First-principles data

formula & symmetry & case & theory & remark & result \\
\hline
GaZnMn$_2$ & Fm$\bar{3}$m, no. 225 & (110) slab, 4.1-Å-thick slab & PBEsol+DMFT & - & highest long-lived on-site d-electron moment in the paramagnetic (PM) phase 3.737 μ_B; highest instantaneous on-site magnetic moment of the d electrons 3.822 μ_B \\
Pt$_2$SnTiS$_8$ & P3m1, no. 156 & neutral missing platinum atom (v$_\text{Pt}$) (site 1 of 2), vs. pure elements, 36 atoms/cell & optB88-vdW & doubtful: it includes the strain energy of another functional's geometry & ΔE$_f$ 4.3 eV \\
Sn$_2$CuAu & R$\bar{3}$, no. 148 & substitutional iron impurity at the copper site (Fe$_\text{Cu}$) (next to 1 Au, 1 Cu and 6 Sn), 1/6 substitution & r2SCAN & - & density of electronic states g(E) within roughly 0.4 eV on either side of the Fermi level 0.364 states/eV per atom; spin polarization near the Fermi level -11.75 %; total spin magnetic moment of the cell 2.356 μ_B; maximum local spin moment 2.653 μ_B \\
SiSn & I$\bar{4}$, no. 82 & substitutional cobalt impurity at the silicon site (Co$_\text{Si}$) (next to 4 Si), 1/15 substitution & HSE06 & doubtful: it includes the strain energy of another functional's geometry & substitution energy E$_{sub}$ 1.7 eV \\
Hg$_3$PI$_3$ & Pm, no. 6 & - & r2SCAN & - & a 7.482 Å; b 4.536 Å; c-axis length 7.538 Å \\
Mg4Rh2Ag3 & P-3m1 & neutral Rh vacancy, 36-atom cell, from the pure elements & r2SCAN & - & ΔE$_f$ 1.1 eV \\
Sn$_3$Co$_2$Fe$_2$Cu$_2$Ge & Pmm2, no. 25 & - & PBEsol & - & Sn–neighbour distance averaged over the 6 closest atoms 2.573 Å \\
Cu$_3$Ag & R$\bar{3}$m, no. 166 & (11$\bar{2}$0) slab, 6.6-Å-thick slab & r2SCAN & - & workfunction 4.3 eV \\
Sc6As2S & C2/m & (110) surface, 14.1 Å film & PBEsol & - & surface energy γ 1.5 J/m² \\
CoFe$_3$Mn & Imm2, no. 44 & (100) slab, 6.0-Å-thick slab & PBEsol & doubtful & average distance from each atom to its closest neighbor 2.391 Å; film thickness measured between the outermost atomic centers 5.023 Å; shortest interatomic distance 2.352 Å \\
Pt$_2$SnSTe$_3$Se$_2$ & Cm, no. 8 & - & PET-MAD-S 1.6 (machine-learned potential) & doubtful: it includes the strain energy of another functional's geometry & formation energy referenced to the Cm phases of SnPt$_2$SSe$_5$ and SnPt$_2$STe$_5$ 25.46 meV/atom \\
Al$_4$Ag$_3$MgCa$_2$ & P$\bar{4}$m2, no. 115 & neutral aluminum on the calcium site (Al$_\text{Ca}$), vs. pure elements, 30 atoms/cell & PET-MAD-S 1.6 (machine-learned potential) & - & ΔE$_f$ 1.5 eV \\
WSrO$_4$ & C2/c, no. 15 & substitutional silver impurity at the strontium site (Ag$_\text{Sr}$), 1/4 substitution & r2SCAN & - & total spin magnetic moment of the cell 1 μ_B; maximum local spin moment 0.436 μ_B \\
Ag$_2$MgTeSe$_4$ & Imma, no. 74 & (110) slab, 8.3-Å-thick slab & HSE06 & doubtful: it includes the strain energy of another functional's geometry & surface energy γ 0.2 J/m² \\
AlTa$_4$C$_3$ MAX phase & - & substitutional ruthenium impurity at the tantalum site (Ru$_\text{Ta}$) (6-fold site), 3.12% Ru-doped & HSE06 & - & density of electronic states g(E) within roughly 0.4 eV on either side of the Fermi level 0.240 states/eV per atom \\
rocksalt SrS & Fm$\bar{3}$m, no. 225 & (001) slab, 9.0-Å-thick slab & r2SCAN & - & surface energy γ 0.5 J/m² \\